DFT results

TiNbAl6 (Cmmm)
functional: DFT (LDA)
mean density of states in a window of roughly ±0.4 eV centred on EF: 0.319 states/eV per atom
E_mix (ref. NbAl3 and TiAl3, both I4/mmm): 0.659 meV atom⁻¹

TaNbP2 (Cm), neutral P vacancy (site 6 of 6), 36-atom cell
functional: DFT-r2SCAN
mean outward displacement of first-shell atoms from the defect site: 0.017 Å
maximum host-atom displacement: 0.054 Å

TiNbCN (P-1)
functional: DFT-r2SCAN
mean density of states in a window of roughly ±0.4 eV centred on EF: 0.339 states/eV per atom

TiB (Pnma, No. 62), (001)-oriented surface, 4.5 Å thin film
functional: revPBE
work function φ: 3.28 eV

NbWSe4 (P-6m2, No. 187)
functional: rev-vdW-DF2
mean density of states in a window of roughly ±0.4 eV centred on EF: 0.417 states/eV per atom

RuCoAl4 (R-3m, No. 166), (11-20)-oriented surface, 6.1 Å thin film
functional: MS2
mean density of states in a window of roughly ±0.2 eV centred on EF: 0.499 states/eV per atom

HfSn2STe4Se, ultrathin sheet
functional: DFT-PBEsol
calculated bandgap: 0.00 eV

LiRhB2 (P-6m2, No. 187), P_B, 1 of 12 replaced
functional: DFT-PBEsol
substitutional energy: 0.91 eV

In3Ga3As4Sb2 (P1, No. 1), In_Ga^{0} (next to 3 As and 1 Sb), 24-atom supercell, elemental reference states
functional: MACE-MPA-0+D3(BJ) (machine-learned potential)
formation energy E_f: 0.15 eV

Ba3ZrTiSnO9 (Amm2, No. 38)
functional: rigid-ion Morse (force field)
remark: doubtful: the cell and its end members may not have kept one structure
E_mix (ref. Ba3Ti2SnO9 and Ba3Zr2SnO9, both Cmmm): 0.348 meV atom⁻¹

L10 NiCu (P4/mmm), (110) surface, 7.1 Å film
functional: DFT-PBE
calculated bandgap: 0.00 eV

Ti2NbN3 (I4/mmm, No. 139), (001)-oriented surface, 6.5 Å thin film
functional: DFT-PBE
mean density of states in a window of roughly ±0.2 eV centred on EF: 0.358 states/eV per atom

In3GaAlP5 (R3m, No. 160), (11-20)-oriented surface, 6.1 Å thin film
functional: DFT-r2SCAN
E_vac − E_VBM: 5.60 eV

TiO2, thin (001)-oriented layer, thickness ~9 Å, S replacing the outermost O atoms
functional: DFT-PBEsol
E_vac − E_VBM: 7.17 eV

Cd4S3Se (P3m1, No. 156), (11-20)-oriented surface, 8.5 Å thin film
functional: DFT-PBE
average nearest-neighbor distance: 2.521 Å
slab thickness between the outermost nuclei: 7.052 Å
minimum interatomic distance: 2.469 Å

NbReSi (P-62m, No. 189), (10-10)-oriented surface, 17.7 Å thin film
functional: DFT-PBEsol
surface energy: 2.87 J m-2